Computed values

PBEsol predicts that TiSnS$_4$ (P222$_1$) ((2,2) superlattice) has an electron band mass of 0.66 m_e.

optB88-vdW gives ordered CuIn$_{0.5}$Al$_{0.5}$SSe (P1) an electron band mass of 0.11 m_e.

PBEsol gives ordered CuIn$_{0.5}$Al$_{0.5}$STe (P1) an electron band mass of 0.11 m_e.

r2SCAN gives Rb4CuAgP2 (Amm2) (2 + 2 superlattice) an electron band mass of 0.42 m_e.